[Ni(NH3)4(H2O)2]²⁺ complex in water, octahedral, triplet | B3LYP-D4/C-PCM with no outer waters | shortest bond length from Ni to ammonia: 2.108 Å | longest bond length from Ni to ammonia: 2.115 Å | Ni–O distance to the aqua ligand: 2.202 Å